First-principles data

Calculations on Hf on Ni's site in NiSi (space group Pnma) (rich limits set by the pure elements or spontaneous vacancies, ignoring other compounds) with r2SCAN meta-GGA (remark: not checked against measurements) yield a solution energy (Ni-rich, Hf from bulk Hf) of 2.36 eV and a solution energy (Si-rich, Hf from bulk Hf) of 1.41 eV. Calculations on the Ca_Ga–P_N pair in wurtzite GaN (space group #186) (minimum-energy configuration at every charge state) with r2SCAN meta-GGA (remark: not checked against measurements) yield a relaxation volume (charge 0) of 24.4 Å³, a slope of the formation energy with tensile biaxial strain in the (001) plane (charge 0) of -635 meV/% and a slope of the formation energy with tensile strain under uniaxial stress along [100] (charge 0) of -215 meV/%. With HSE06 hybrid DFT, we obtain for a missing As atom near the interface of Al₂O₃ on In₀.₅Ga₀.₅As(001) terminated by cations (IF 1, upper cation-terminated (001) In₀.₅Ga₀.₅As face against Al₂O₃, depth 2.0 Å in In₀.₅Ga₀.₅As, NN: 2 Ga, 2 In) (remark: one site in one model; one charge is only metastable; includes a wider rearrangement of the stack; this method missed its lab check) a transition level above valence band of amorphous Al2O3 (+2/+1) of 1.28 eV, a transition level below conduction band of amorphous Al2O3 (+2/+1) of 4.16 eV, a transition level above valence band of In0.5Ga0.5As (+1/0) of 0.71 eV, a transition level below conduction band of In0.5Ga0.5As (+1/0) of -0.19 eV, a transition level above valence band of amorphous Al2O3 (+1/0) of 3.08 eV and a transition level below conduction band of amorphous Al2O3 (+1/0) of 2.36 eV. With HSE06 hybrid DFT, we obtain for the N_O–Y_Hf pair in monoclinic HfO₂ (space group #14) (charge +3, spin 1/2, on the O site with 3 Hf at a mean 2.08 Å, about C1 symmetry, nucleus: Hf with 7 O at 2.02 to 2.26 Å and 1 N at 2.58 Å, 2.58 Å from the atom with the most spin) (remark: the isotropic part lacks core polarization) an isotropic ¹⁷⁷Hf hyperfine coupling a of 15.9 MHz and an axial ¹⁷⁷Hf hyperfine coupling b (A∥ = a + 2b) of 1.10 MHz. Calculations on a Zn atom (bonded to 4 O; 3.58 Å from the defect) at an O vacancy holding one H (charge +1; as H on metal; the missing O was bonded to 3 Ga; nearest metals Ga at 1.8 Å, Ga at 1.9 Å, Ga at 2.9 Å, Ga at 3.5 Å and Zn at 3.5 Å) in amorphous Ga-Zn mixed oxide with a molar Ga-to-Zn ratio of 2:1 with HSE06 on r2SCAN geometries (remark: such values missed their lab check; a learned potential made the glass) yield a quadrupole coupling C_Q of ⁶⁷Zn of -24.7 MHz. With DD-PBE0, we obtain for F on O's site in amorphous In-Zn oxide (In:Zn = 1:3) (at an O site originally bonded to Zn at 1.99 Å, Zn at 2.02 Å, In at 2.13 Å, In at 2.30 Å) (remark: a learned potential made the glass; not checked against measurements; one site in one model; includes a lasting rearrangement of the glass) a Fermi level, counted upwards from the conduction band minimum, at which the ion takes two electrons and parts into a neutral O vacancy and a distant ion (charge +1) of 0.62 eV. Calculations on cyclo[CH₂CH₂CH₂CHCH]_ads → cyclo[CH₂CH₂CHCHCH]_ads + H_ads at the rhodium (100) surface with harmonic transition-state theory on optB88-vdW//rev-vdW-DF2 (remark: the same calculation in rev-vdW-DF2 missed its lab check on barriers) yield a log10 of the forward rate constant in s⁻¹ (200 °C) of 11.0, a log10 of the forward rate constant in s⁻¹ (300 °C) of 11.4, a log10 of the forward rate constant in s⁻¹ (400 °C) of 11.6, a log10 of the backward rate constant in s⁻¹ (300 °C, per site at unit coverages) of 6.9 and a log10 of the reaction probability per collision from the gas (300 °C) of 0.0. Calculations on acid hydrolysis of the Si–C bond in the low-k organosilicate cluster model Si(OH)₃-CH₃ by aqueous H₃O⁺ (adduct-free direct alternative to the lowest reaction path identified, at 1 M etchant with 4 more explicit waters) with ωB97M-V/C-PCM//B3LYP-D4 (remark: this method missed its lab check; probably too high, as the hydronium must stay beside the bond) yield a Gibbs energy barrier at 25 °C (largest rise from the reactants or any minimum reached first) of 170.4 kJ/mol.